Computed values

[r²SCAN] amorphous In-Ga oxide (In:Ga = 1:2), Ga atom (bonded to 4 O; 3.84 Å from the defect) at an O vacancy (charge +2; the missing O was bonded to 1 In and 2 Ga; nearest metals Ga at 2.1 Å, In at 2.1 Å, Ga at 2.2 Å, Ga at 2.6 Å and Ga at 3.4 Å) (remark: not checked against measurements; a learned potential made the glass; includes a lasting rearrangement of the glass; without the cell's charged background, about 0.2 eV higher per unit of positive charge; with the core hole its sign may differ): initial-state Ga 1s binding-energy shift (relative to its element's mean in the defect-free film) = 0.04 eV, initial-state Ga 1s binding-energy shift (relative to the same atom without the defect) = -0.06 eV
[r2SCAN ΔSCF] amorphous InGaZnO4 of low density (4.75 g/cm³), O atom (neighbours Zn at 1.92 Å (which has 4 O), In at 2.09 Å (4 O), In at 2.45 Å (6 O), In at 2.48 Å (5 O); 2.73 Å from the defect) at an O vacancy (charge +2; the missing O was bonded to 2 In and 1 Zn; nearest metals In at 2.2 Å, Zn at 2.3 Å, In at 2.4 Å, Ga at 3.2 Å and In at 3.5 Å) (remark: not checked against measurements; a learned potential made the glass; includes a lasting rearrangement of the glass; without the cell's charged background, about 0.2 eV higher per unit of positive charge): core-level O 1s binding-energy shift (relative to its element's mean in the defect-free film) = 0.02 eV
[rev-vdW-DF2] Al(CH3)3Cl(ads) on CoAl(110) with Al/Co termination (remark: this method missed its lab check; some starts fell apart, so it may be short-lived): formation energy (against Al(s), CH4(g), HCl(g) and H2(g)) = -0.17 eV
[HSE06 on r2SCAN geometries] amorphous Ga-Zn oxide (Ga:Zn = 5:1), Ga atom (neighbours O at 1.79, 1.84, 1.89 and 1.92 Å; nearest metal Ga at 3.01 Å; 4.45 Å from the defect) at an O vacancy holding one H (charge 0; as H on metal; the missing O was bonded to 3 Ga; nearest metals Ga at 1.7 Å, Ga at 1.8 Å, Ga at 2.4 Å, Ga at 3.4 Å and Ga at 3.7 Å) (remark: not checked against measurements; a learned potential made the glass; this method's Ga and In couplings were 30 to 70% too small in two measured radicals; the isotropic part lacks core polarization; this form is never the stable one in HSE06): isotropic ⁶⁹Ga hyperfine coupling = 17.7 MHz, principal ⁶⁹Ga hyperfine value (smallest in size) = 15.8 MHz, principal ⁶⁹Ga hyperfine value (middle in size) = 16.1 MHz, principal ⁶⁹Ga hyperfine value (largest in size) = 21.0 MHz
[r²SCAN] amorphous Ga-Zn-O with Ga:Zn = 1:2, Zn atom (bonded to 4 O; 3.46 Å from the defect) at an O vacancy (charge 0; the missing O was bonded to 1 Ga and 3 Zn; nearest metals Zn at 1.5 Å, Ga at 1.7 Å, Zn at 2.0 Å, Zn at 3.1 Å and Zn at 3.2 Å) (remark: not checked against measurements; a learned potential made the glass; with the core hole its sign may differ): initial-state Zn 1s binding-energy shift (relative to its element's mean in the defect-free film) = -0.46 eV, initial-state Zn 1s binding-energy shift (relative to the same atom without the defect) = -0.32 eV
[r2SCAN + Boltzmann transport with a constant relaxation time] La2Rh3Si5 in No. 72, r2SCAN structure, axes c < a < b (remark: this method missed its lab check on Hall coefficients for a constant mean free path): ordinary weak-field Hall coefficient at 295 K (negative if electron-like) (field along a) = -1.43 ×10⁻¹⁰ m³/C, ordinary weak-field Hall coefficient at 295 K (negative if electron-like) (field along b) = -3.57 ×10⁻¹⁰ m³/C, ordinary weak-field Hall coefficient at 295 K (negative if electron-like) (field along c) = -0.564 ×10⁻¹⁰ m³/C, ordinary weak-field Hall coefficient at 295 K (negative if electron-like) (averaged over directions) = -1.85 ×10⁻¹⁰ m³/C
[transition-state theory on r2SCAN+rVV10] a-TiSi2O6, reaction Ti-O + H2O → Ti-OH + H-O of one molecule with one Ti-O bond, at one 1.79 Å bond picked as typical, with the attacked Ti bonded to 4 O, and the leaving O to 1 Si and 1 Ti at an angle of 165° to the bond (remark: not checked against measurements; a learned potential made the glass; other bonds change too; the attacked bond doesn't fully break; no tunnelling or back reaction): log10 of the prefactor in s⁻¹ (including the zero-point term, 25 °C) = 13.5, log10 of the prefactor in s⁻¹ (including the zero-point term, 400 °C) = 13.1, log10 of the prefactor in s⁻¹ (including the zero-point term, 900 °C) = 13.0
[rev-vdW-DF2 on r2SCAN+rVV10 geometries] a-SiCN:H (21 at.% H, Si46N32C26H28), reaction Si-H + NH3 → Si-NH2 + H2 of one molecule with one Si-H bond, at one 1.47 Å bond picked as typical, with the attacked Si bonded to 1 H, 2 N and 1 C, and the leaving H to 1 Si (remark: barely checked against measurements; the glass is a bond-switching model; other bonds change too; this glass's gap and easiest reactions may be those of defects; probably about 0.2 eV too low, to judge by coupled cluster on molecules; the highest of 2 saddles): transition-state energy (relative to the free gas and the empty glass) = 2.06 eV, activation barrier (from the molecule's lowest state beside the bond) = 1.65 eV
[B2GP-PLYP-D3(BJ)//ωB97X-D3(BJ)] gaseous ZrI4, name: zirconium tetraiodide (remark: not checked against measurements): adiabatic ionization energy = 9.21 eV, adiabatic electron affinity = 1.89 eV
[r2SCAN+rVV10//rev-vdW-DF2] dissociation of adsorbed CH3NH to adsorbed CH3 and NH on N-terminated ε-TaN(10-11) (remark: not checked against measurements): reaction energy (each species adsorbed separately) = -1.06 eV
[LDA] Ce-doped t-HfO2 (P42/nmc, 6.25% Ce on cation sites), clamped to the polar phase's (001) plane at -1% biaxial strain, in its own lowest orientation, one quasi-random Hf30Ce2O64 cell (remark: the same calculation in r2SCAN+rVV10 missed its lab check): mean static permittivity (at fixed strain) = 47.6, static permittivity normal to the film (at fixed strain, with its fourfold axis in the film's plane) = 62.9, lowest principal static permittivity (at fixed strain) = 19.6, middle principal static permittivity (at fixed strain) = 60.2, highest principal static permittivity (at fixed strain) = 62.9
[r2SCAN-D4/SMD//B3LYP-D4] aqueous cleavage of the Si-O bond of Si(C(CH3)3)(OH)2-OSiH3 (a cluster model of a low-k film or a silane's monolayer) by OH⁻, 3 further explicit waters, etchant at 1 mol/L, associative path (remark: this method missed its lab check): Gibbs energy barrier at 25 °C (largest rise from the reactants or any minimum reached first) = 76.0 kJ/mol, log10 of the Eyring rate per bond in s⁻¹ (25 °C, 1 mol/L of etchant) = -0.5
[GGA-PBEsol] YPtP in P-6m2, r2SCAN structure: mean Fermi velocity = 6.20 ×10⁵ m/s
[GGA-PBEsol] HfO2 (polar orthorhombic Pca2₁) doped with Ca on 3.12% of the cation sublattice and charge-balanced by vacancies on 1.56% of O sites, (001) film at +1% biaxial strain, one quasi-random Hf31CaO63 cell, lowest unconstrained path found for polarization reversal in 32 formula units (remark: not checked against measurements; the path passes a structure below both polar states): switching barrier = 22.6 meV per formula unit
[optB88-vdW//rev-vdW-DF2] CH3CH adsorbate on Si-terminated RhSi(011) with the MnP structure (lattice axes b < a < c) (remark: the same calculation in rev-vdW-DF2 missed its lab check): formation energy (against CH4(g) and H2(g)) = 1.43 eV
[HSE06 + Boltzmann transport with a constant mean free path] CaNiIn2 in Cmcm, r2SCAN structure, axes a < c < b (remark: the same calculation in r2SCAN missed its lab check): apparent carrier density from the size of the mean Hall coefficient at 295 K = 10.7 ×10²² cm⁻³, Hall mobility at 295 K per nm of mean free path = 0.393 cm²/(V s)
[harmonic transition-state theory on r2SCAN+rVV10//rev-vdW-DF2] CHCCHCHC* fragmentation step giving CCHCHC* + CH* on an Rh(111) slab (remark: the same calculation in rev-vdW-DF2 missed its lab check on barriers; the slab's lower magnetic state isn't used): log10 of the forward rate constant in s⁻¹ (200 °C) = 4.5, log10 of the forward rate constant in s⁻¹ (300 °C) = 5.9, log10 of the forward rate constant in s⁻¹ (400 °C) = 6.9, log10 of the backward rate constant in s⁻¹ (300 °C, per site at unit coverages) = 0.6
[PBE0-D3(BJ)/SMD//B3LYP-D4] aqueous cleavage of the Si-O bond of Si(OH)2(O⁻)-OSiH3 (a cluster model of SiO2 in an alkali) by F⁻, 3 further explicit waters, etchant at 1 mol/L, associative path (remark: this method missed its lab check; the change with temperature is unreliable; continuum solvation is poor at so high a charge): log10 of the Eyring rate per bond in s⁻¹ (80 °C, 1 mol/L of etchant) = 2.3
[rev-vdW-DF2] subsurface interstitial H under the Ni/Si-terminated NiSi(010) surface, axes b < a < c, 1.7 H atoms/nm², most stable site 2.15 to 4.3 Å deep: largest displacement of a host atom = 0.13 Å, strain energy of the host lattice = 0.17 eV
[ωB97M-V//r2SCAN+rVV10] SiMe3F adsorbed on Si(100)-(2×1), with one Cl on each dimer atom, coverage 0.85 per nm², intact (remark: not checked against measurements): adsorption energy (negative if bound) = -0.31 eV
[r2SCAN+rVV10 + transition-state theory with a kT/h prefactor] Si dangling bond back-bonded to two Si and one O near the interface of the HfO2/SiO2/Si(001) stack, 0.5 Å into the Si from interface 4, the lower (001) face of Si against SiO2, total charge 0, reaction: Si• + H2 → Si-H + H (remark: one path at one site in one model; the released atom ends up bonded, not free; the same calculation in HSE06 missed its lab check): log10 of the zero-point-corrected forward rate per second (at 125 °C) = 1.9, log10 of the zero-point-corrected forward rate per second (at 400 °C) = 6.6
[DD-PBE0] O-site vacancy in amorphous quaternary In–Ga–Zn–O, In:Ga:Zn = 1:2:1, 171-atom sample no. 6 (remark: a learned potential made the glass; not checked against measurements): long-range migration barrier from the deepest site (charge +2) = 1.48 eV
[r2SCAN+rVV10] wurtzite GaN with Mg on 12.5% of the cation sites and Ti on 12.5% of the cation sites, stress-free, one quasi-random Ga36Mg6Ti6N48 cell (remark: this method missed its lab check): optical permittivity perpendicular to c = 5.70, optical permittivity along c = 5.96
[RPBE//rev-vdW-DF2] reaction MoCl4(g) + Si3H8(g) → MoSi2(s) + SiCl4(g) + 4 H2(g) (remark: this method missed its lab check, putting depositions too far uphill): electronic reaction energy = -3.66 eV, reaction free energy with each gas at 1 bar (200 °C) = -4.84 eV, reaction free energy with each gas at 1 bar (300 °C) = -5.06 eV, reaction free energy with each gas at 1 bar (400 °C) = -5.28 eV